{"compound": "Sn2GeSeTe2", "space_group": "No. 156", "method": "DFT-PBE", "volume [Å³ per atom]": 29.9}
{"compound": "CuF2", "space_group": "No. 61", "system": "-0.5% axial strain in the [100] direction", "method": "LDA+U", "calculated band gap [eV]": 2.53}